Simulation summary

Calculations on glide on (111) with slip vector 1/2[11̄0] in cubic germanium (Ge) (space group Fd3̄m, cubic) (in the shuffle set) with DFT-r2SCAN yield a slip vector length of 4.014 Å.
Calculations on glide on (101̄0) with slip vector 1/3[1̄21̄0] in hexagonal ruthenium metal (Ru) (space group P6₃/mmc, hexagonal) (under 2% tensile biaxial strain in the plane) with DFT-r2SCAN yield a slip vector length of 2.758 Å.